## rock salt magnesium oxide, vacancy-B pair (VO–BMg), charge +1, Cs symmetry, local vibrational mode: the highest of 2, an asymmetric O-B-O stretch
r2SCAN results
remark: its lab check passed, but had no case like this
¹¹B→¹⁰B isotope shift of the harmonic frequency for the defect's B atom: 33.2 cm⁻¹

## (100) surface of β-ZrF4 with one ZrF4 unit added, reaction Zr* + 4 F* + 2 SiH4(g) → ZrH2F2(g) + 2 SiH3F(g) at the added Zr atom (originally bonded to 6 F), 1.54 nm² cell
RPBE//r2SCAN+rVV10 results
remark: r2SCAN+rVV10 missed its lab check on which materials etch
energy change of the overall reaction per etched atom: 2.19 eV

## reaction HCHO* → CH2* + O* on Ir(111) precovered with 1.9 hfac per nm², 1.61 nm² cell, hfac: hexafluoroacetylacetonate
rev-vdW-DF2 results
remark: this method missed its lab check on clean surfaces' barriers; any barrier to entering the layer is left out
transition-state energy referenced to the vapour-phase reactant: 0.17 eV

## 4H-SiC (P63mc), C on Si's site next to Sc on Si's site, 4H polytype, charge 0, spin 1/2, on the hexagonal site of Si and the quasi-cubic site of Si, about Cs symmetry
r2SCAN on HSE06 geometries results
sum of C atomic spin populations: 0.95 electrons
sum of Sc atomic spin populations: 0.01 electrons
sum of Si atomic spin populations: 0.04 electrons

## Si2H6 adsorbed on Si-terminated IrSi(011) (axes b < a < c) precovered with 4.4 PF3 per nm², 1.57 nm² cell
optB88-vdW//rev-vdW-DF2 results
remark: the same calculation in rev-vdW-DF2 missed its lab check on clean surfaces
surface binding energy of the adsorbate, Eb (negative if bound): -0.48 eV

## cubic aluminum antimonide (F-43m), Al-site Fe at the 30° Sb-core Shockley partial, Burgers vector 1/6⟨112⟩, line along ⟨110⟩, glide plane (111), core structure: glide set, with its core atoms paired along the line, one defect per 17.5 Å of line
r2SCAN results
shortest interatomic distance to Fe at the core in charge state -1: 2.65 angstrom
Loewdin partial charge of the iron atom at the dislocation core, for overall defect charge -1: 0.89 e
local magnetic moment of Fe at the dislocation core, charge state -1 (Hirshfeld partitioning): 3.40 μ_B
core-centre distance of the minimum-energy site, charge -1: 2.1 angstrom
excess Voronoi volume of its most stable site in the clean dislocation core, for charge state -1: 7.0 %

## Si(100)(2×1) with two H atoms per dimer (one on each Si), etch step (*Si)2(*SiH)SiH + OH(g) → (*Si)2(*SiH)Si• + H2O(g) (OH• taking H), 1.18 nm² cell
HSE06-D3(BJ)//r2SCAN+rVV10 results
remark: this method missed its lab check on barriers; no saddle was found; semilocal DFT tends to lower or remove radicals' barriers
overall energy barrier (largest increase from any state to a subsequent one, including desorption): 0.24 eV

## supported In_4 cluster on bare c-TaN(100) with a distorted substrate, unreacted with the surface
PBEsol results
remark: the same calculation in r2SCAN+rVV10 missed its lab check; the heaped form may be barely stable, or a saddle; a soft, vacancy-free slab, unlike the real crystal
relative energy of the upright or heaped isomer with respect to the flat-lying isomer: 0.84 eV

## I adsorbed on clean InP(110), coverage 5.4 nm⁻², removal of one surface atom as PI3(g), 1.47 nm² cell
HSE06//r2SCAN+rVV10 results
remark: not checked against measurements; a rebuilt layer, which a real surface needn't reach; an upper bound
removal energy at the easiest site found, with any ligands taken from the surface: 3.19 eV

## adsorbate-free (10-10) surface of wurtzite-type ZnO, reaction GaMe3 → GaMe2* + Me* (dissociative adsorption), 1.34 nm² cell
r2SCAN+rVV10 results
length of the newly formed Ga-O bond in the product: 2.03 angstrom
length of the newly formed C-Zn bond in the product: 1.97 angstrom

## monoclinic HfO2 (P21/c), N on O's site next to Sc on Hf's site, charge -1, spin 1/2, on the O site with 4 Hf at a mean 2.20 Å, about C1 symmetry, nucleus: Sc with 6 O at 2.02 to 2.24 Å and 1 N at 2.53 Å, part of the defect, 2.53 Å from the atom with the most spin
HSE06 results
remark: not checked against measurements; this charge is never the stable one
⁴⁵Sc quadrupolar coupling constant CQ: -12.2 MHz
ηQ: 0.48

## hexagonal rhenium (P63/mmc), unsupported (0001) film with a thickness of 4.02 nm, made, 18 atomic layers
r2SCAN results
remark: this method missed its lab check on elements' work functions
work function Φ: 4.96 eV

## amorphous In-Ga-Zn oxide (In:Ga:Zn = 4:1:1), O atom (bonded to 4 In at 2.06 to 2.35 Å) (the higher in coupling of 2 such), defect-free, quenched sample 5
r2SCAN results
remark: such values missed their lab check; a learned potential made the glass
C_Q(¹⁷O): -1.62 MHz
asymmetry parameter η of the electric field gradient tensor: 0.60

## N dopant at the O site of amorphous In-Zn-O with cation ratio In:Zn = 1:5, at an O site originally bonded to Zn at 2.08 Å, Zn at 2.08 Å, In at 2.20 Å, In at 2.31 Å
HSE06 results
remark: a learned potential made the glass; not checked against measurements, and a related check on crystals missed; a single hole may be bound too weakly; one site in one model; includes a lasting rearrangement of the glass
(0/+) thermodynamic transition level below the conduction band edge: 0.37 eV
(0/+) thermodynamic transition level above the valence band edge: 1.72 eV

## clean Mo(110) surface after addition of 7.2 N/nm², recoil ejection of MoN from the surface, kick along the outward normal to the group MoN as a whole with ligands that it shared with its neighbours, which has 10 Mo-Mo, 1 Mo-N and 2 N-Mo bonds to the surface and whose Mo lies 1.01 Å below the highest atom, 0.84 nm² cell at 0 K, one trajectory after a recoil of 16.71 eV
r2SCAN molecular dynamics results
potential energy change at 92.17 fs: 9.48 eV
potential energy change at 111.72 fs: 10.81 eV
potential energy change at 132.5 fs: 10.78 eV
potential energy change at 151.83 fs: 12.13 eV

## β-Si3N4(0001) with 6.0 NH2 and 6.0 NH per nm², band of the Si-N stretch of NH2 bonded to Si (one mode per cell) at the reacting site after the step N-H* + SiMe2(NMe2)2 → N-SiMe(NMe2)2* + CH4, 1.5 nm² cell
r2SCAN+rVV10 results
remark: not checked against measurements; the product may have lower forms
integrated IR absorption intensity per cell, polarised along the surface normal: 12 km/mol

## K substituted at the W position in non-crystalline Ta40W35Si25, mean over sites
RPBE on r2SCAN geometries results
remark: not checked against measurements; a learned potential made the glass; only 2 sites gave a value
E_sub (vs. bulk K and bulk W): 5.81 eV

## clean TiN(100), Al atom (in C4H10Al; bonded to 2 C, and to N and Ti of the surface) of the adsorbed product of the step AlEt3 → AlEt2* + Et*, coverage 0.86 per nm²
PBEsol ΔSCF on r2SCAN+rVV10 geometries results
remark: not checked against measurements; the product may have lower forms
core-level Al 2p3/2 binding-energy shift (relative to Al bonded to 3 C in gaseous AlEt3, after adding the adsorbate-free surface's work function): -3.49 eV

## interstitial Hf in amorphous TaC, relaxed from the largest voids, mean over sites
r2SCAN results
remark: this method missed its lab check; a learned potential made the glass; the glass settled further at some sites; single hops understate the barrier to diffusion
migration barrier of the lowest-energy single hop, relative to its starting site: 2.05 eV
dissolution energy at the saddle point of the lowest-barrier hop, relative to bulk Hf: 0.16 eV

## C_Si–H complex near the Si(001)/Si3N4 interface, 3.8 Å into the Si from interface 1
HSE06 results
remark: one site in one model; one charge is only metastable; this method missed its lab check
trap energy ET − EV for the +1/0 transition, referenced to the Si valence band: 1.24 eV
trap energy ET − EV for the +1/-1 transition, referenced to the Si valence band: 1.23 eV
trap energy ET − EV for the 0/-1 transition, referenced to the Si valence band: 1.21 eV

## homogeneous gas-phase protolytic reaction between SiH2I2 and PH3 producing PH2SiHI2 and H2
PBE0-D3(BJ)//ωB97X-D3(BJ) results
remark: the same calculation in ωB97M-V missed its lab check on activation energies
ΔH‡(298 K) relative to separated reactants on the singlet surface: 192.2 kJ mol⁻¹

## F adsorbed on clean HfN(100), coverage 9.8 nm⁻², removal of one surface atom as HfF(g), 0.81 nm² cell
rev-vdW-DF2//r2SCAN+rVV10 results
remark: not checked against measurements; a rebuilt layer, which a real surface needn't reach; an upper bound; r2SCAN+rVV10's magnetism here may be an artefact
removal energy at the easiest site found, with any ligands taken from the surface: 7.60 eV

## interstitial In in amorphous La2Si2O7, charge +3, Fermi level at mid-gap, mean over cells' lowest sites
DD-PBE0 on r2SCAN geometries results
remark: not checked against measurements; a learned potential made the glass
solution energy with a gas-phase In atom as reference: -1.74 eV

## isolated neutral Lu–Ta diatomic system, lowest electronic state found, relative to the separate atoms
scalar-relativistic r2SCAN results
remark: not checked against measurements
energy relative to the separated atoms at R = 0.9 Å: 429.0 eV
energy relative to the separated atoms at R = 1 Å: 253.1 eV

## amorphous In-Ga mixed oxide with a molar In-to-Ga ratio of 1:5, Ga atom (bonded to 4 O at 1.83 to 1.91 Å) (the higher in coupling of 2 such), defect-free, quenched sample 5
HSE06 on r2SCAN geometries results
remark: such values missed their lab check; a learned potential made the glass
nuclear quadrupole coupling constant C_Q of ⁷¹Ga: 17.5 MHz

## a-SnO2:H_i, charge +1, as a hydroxyl whose O is bonded to Sn at 2.04 Å, Sn at 2.08 Å, with the next O 1.69 Å from H
r2SCAN results
remark: a learned potential made the glass; this method's wavenumbers just missed their lab check
ν_O-H (harmonic): 3050 cm⁻¹
r(O–H): 0.998 angstrom
Bader charge on H: 0.64 e

## OH-terminated α-Al2O3(0001) with 15.3 bridging OH nm⁻², gain peak (mostly the O-H stretch of weakly hydrogen-bonded OH bonded to two Al; the 3rd highest in wavenumber of 3 such) in the infrared difference spectrum (after less before, reacting groups only, field normal to the surface, 20 cm-1 line width) of the step Ru(dmbd)(CO)3 → Ru(dmbd)(CO)2* + CO (dmbd = 2,3-dimethylbutadiene), 1.4 nm² cell
r2SCAN+rVV10 results
remark: not checked against measurements; the product may have lower forms
infrared intensity per cell of a single line as high as the gain peak: 150 km/mol

## amorphous Ga2O3, O atom (bonded to 3 Ga; 3.00 Å from the defect) at an O vacancy (charge 0; the missing O was bonded to 3 Ga; nearest metals Ga at 1.6 Å, Ga at 1.7 Å, Ga at 1.8 Å, Ga at 3.2 Å and Ga at 3.4 Å)
HSE06 on r2SCAN geometries results
remark: such values missed their lab check; a learned potential made the glass
C_Q(¹⁷O): 6.40 MHz

## substitutional carbon (C_O) with additional hydrogen near the a-HfO2/a-InGaZnO4 heterointerface, 6.7 Å into the amorphous InGaZnO4 from interface 1
r2SCAN results
remark: one site in one model; one charge is only metastable; the passivant doesn't stay bonded at the defect; includes a wider rearrangement of the stack; an unsure charge correction; its depth differs with its charge; the same calculation in HSE06 missed its lab check
(+5/+4) charge transition level above the VBM of amorphous InGaZnO4: 3.98 eV

## water-induced Si–Si bond scission in the SiH(SiH3)2-SiH3 cluster model of silicon in aqueous solution, 4 further explicit waters, in pure water, direct path with no adduct
LC-ωPBE-D3(BJ)/SMD//B3LYP-D4 results
remark: this method missed its lab check
effective activation Gibbs energy at 25 °C (maximum rise above the lowest preceding minimum, reactants included): 158.9 kJ mol⁻¹
log10 of the reaction rate per bond in 1/s from the Eyring equation for pure water at 25 °C: -15.0

## AlN(10-10) slab with a single H adsorbed on every top-layer N and a single OH on every top-layer Al, band of the bend of NH bonded to three Al (the higher in wavenumber of 2 such; one mode per cell) at the reacting site after the step O-H* + HfCl4 → O-HfCl3* + HCl, 0.9 nm² cell
r2SCAN+rVV10 results
remark: not checked against measurements; the product may have lower forms
integrated IR absorption intensity per cell, polarised along the surface normal: 0.0 km/mol

## oxygen vacancy near the a-La2O3/a-SiO2 interface, 4.9 Å into the amorphous La2O3 from interface 1, at a site bonded to 4 La
HSE06 results
remark: one site in one model; the glass itself may hold the carrier; includes a wider rearrangement of the stack; not converged with the cell's size; a lower structure may be missing; this method missed its lab check; includes rebonding
E − EV of amorphous La2O3 for the vertical +2 → +1 transition: 4.53 eV
Franck-Condon shift in the final state of the +2 → +1 charge transition: 0.78 eV
E − EV of amorphous La2O3 for the vertical +1 → +2 transition: 2.87 eV
Franck-Condon shift in the final state of the +1 → +2 charge transition: 0.88 eV
ΔQ (+2/+1): 6.8 amu^½ Å